Simulation summary

According to r2SCAN+rVV10, without spin-orbit coupling, rhombohedral germanium telluride has an electron effective mass of 0.17 m₀.